Ti₂Rh₉Zn in P4/mmm by r2SCAN → spectral width of the indefinite-permittivity range 0.00 eV, average interband ε₂ between 800 and 2500 nm 65
Ni₄IrZn₃ in Pmma by r2SCAN → spectral width of the indefinite-permittivity range 0.00 eV, average interband ε₂ between 800 and 2500 nm 65
LaAuN in P4/nmm by r2SCAN → spectral width of the indefinite-permittivity range 0.00 eV, average interband ε₂ between 800 and 2500 nm 2.6
BaAg₅Ga₂ in Immm by r2SCAN → spectral width of the indefinite-permittivity range 0.00 eV, average interband ε₂ between 800 and 2500 nm 37